DFT results

1. ZnAl2GeO6 in P4/mmm: WC DOS within ~0.2 eV of E_F 0.179 states/eV per atom
2. LiGeP in P63mc: PET-MAD-S 1.6 (machine-learned potential) mean atomic volume 18.4 Å³ per atom
3. ordered Sc0.8Al0.2N in I4/m: r2SCAN (remark: doubtful) CBM effective mass 0.30 m0
4. ScNbO4 in I41/amd: HLE17 CBM effective mass 1.12 m0
5. Fe2Pt2Pd5 in C2/m, spins alternating (110) planes: OFR2 net spin moment 0.00 μB/atom
6. VTe3 in Cmcm: rev-vdW-DF2 mean atomic volume 24.6 Å³ per atom
7. CrPt2Ga in P4/mmm: PBEsol DOS within ~0.4 eV of E_F 0.427 states/eV per atom, shear modulus (VRH average) 89.91 GPa, aggregate Young's modulus Y (VRH) 235.2 GPa, largest single-site spin moment (m_max) 3.259 Bohr magnetons, isotropic Poisson ratio (VRH) 0.308, longitudinal wave velocity of the polycrystalline aggregate 4.688 km s⁻¹
8. NbWMo2Se8 in Imm2: rev-vdW-DF2 ΔH_f -0.69 eV/atom
9. GeSi6C6Sn in R3m: PBEsol DOS within ~0.4 eV of E_F 0.125 states/eV per atom
10. PdTi7Ge4 in P-3m1: MACE-MPA-0 (machine-learned potential) ΔH_f -0.53 eV/atom
11. SrMg2Au2Si2 in R-3m: HSE06 DOS within ~0.2 eV of E_F 0.174 states/eV per atom
12. B1 ZrN: MS2 ΔH_f -1.88 eV/atom; vs experimental value: formation enthalpy = -87 kcal/mol (298 K)
13. CaLu3Se4 in Cmmm, on the lattice of CaLa3Se4: PBEsol Debye temperature Θ_D from the average sound velocity 169.0 K
14. PbCu3O4 in Pc: optPBE-vdW theoretical band gap 0.00 eV
15. rhombohedral S, -2.25% biaxial strain in the (11-20) plane: DD-r2SCANH theoretical min. direct gap 4.022 eV, median ħω of optical transitions 8.029 eV
16. FeV2Si2 in P4/mbm: PBEsol net spin moment 0.26 μB/atom